compound; symmetry; theory; result
InTh2; I4/mcm, No. 140; r2SCAN; "average net Bader charge per Th atom 0.59 e; average net Bader charge per In atom -1.19 e"
LaRuPtGe2; P4/nmm; r2SCAN; "average net Bader charge per La atom 1.64 e; average net Bader charge per Ru atom -0.61 e; average net Bader charge per Pt atom -1.29 e; average net Bader charge per Ge atom 0.13 e"
CoNi2S6; C2/m, No. 12; r2SCAN+rVV10; "average net Bader charge per Ni atom 0.72 e; average net Bader charge per Co atom 0.78 e; average net Bader charge per S atom -0.37 e"
BaZn2P2O8; R-3, No. 148; r2SCAN; "average net Bader charge per Ba atom 1.71 e; average net Bader charge per Zn atom 1.43 e; average net Bader charge per P atom 3.85 e; average net Bader charge per O atom -1.53 e"
Fe5VHf2B2; P4/mbm, No. 127; r2SCAN; "average net Bader charge per Hf atom 1.57 e; average net Bader charge per V atom 0.92 e; average net Bader charge per Fe atom -0.50 e; average net Bader charge per B atom -0.79 e"
Pt2Pd2IrFe2; C2/m, No. 12; r2SCAN; "average net Bader charge per Fe atom 0.85 e; average net Bader charge per Ir atom -0.53 e; average net Bader charge per Pd atom -0.19 e; average net Bader charge per Pt atom -0.40 e"
FeSi4P4; P1, No. 1; r2SCAN; "average net Bader charge per Fe atom -0.02 e; average net Bader charge per Si atom 1.52 e; average net Bader charge per P atom -1.52 e"
Al9Co4Hf11; Cmmm, No. 65; r2SCAN; "average net Bader charge per Hf atom 1.03 e; average net Bader charge per Co atom -1.95 e; average net Bader charge per Al atom -0.39 e"
Ta4Rh5Ir; P-1; r2SCAN; "average net Bader charge per Ta atom 1.34 e; average net Bader charge per Rh atom -0.82 e; average net Bader charge per Ir atom -1.24 e"
Ru2CoLa2; Immm, No. 71; r2SCAN; "average net Bader charge per La atom 1.24 e; average net Bader charge per Co atom -0.20 e; average net Bader charge per Ru atom -1.14 e"
Ba2TaVO6; I4/mmm; r2SCAN+U; "average net Bader charge per Ba atom 1.58 e; average net Bader charge per Ta atom 2.94 e; average net Bader charge per V atom 1.98 e; average net Bader charge per O atom -1.35 e"
Au6ZnGa2; C2/m; r2SCAN; "average net Bader charge per Au atom -0.34 e; average net Bader charge per Zn atom 0.60 e; average net Bader charge per Ga atom 0.72 e"
Y2PdPtSb2; Pm; r2SCAN; "average net Bader charge per Y atom 1.75 e; average net Bader charge per Pd atom -1.06 e; average net Bader charge per Pt atom -1.49 e; average net Bader charge per Sb atom -0.48 e"
K3LaB2O6; Pnnm, No. 58; r2SCAN; "average net Bader charge per K atom 0.85 e; average net Bader charge per La atom 2.20 e; average net Bader charge per B atom 2.39 e; average net Bader charge per O atom -1.59 e"
CuPtHfSc; F-43m, No. 216; r2SCAN; "average net Bader charge per Sc atom 1.62 e; average net Bader charge per Hf atom 1.63 e; average net Bader charge per Pt atom -2.33 e; average net Bader charge per Cu atom -0.92 e"
Ti2Se3; R-3, No. 148; r2SCAN; "average net Bader charge per Ti atom 1.57 e; average net Bader charge per Se atom -1.05 e"